Simulation summary

Task: estimate the GGA-PBEsol result for Pd grain-boundary diffusion in the (10-11)[1-210] symmetric tilt GB of HCP Ru (remark: the same calculation in r2SCAN missed its lab check).
Answer: energy of the substitutional Pd above the most stable state of Pd there 0.00 eV and energy of the pair of substitutional Pd and a vacancy on Ru sites above the most stable state of Pd there 1.84 eV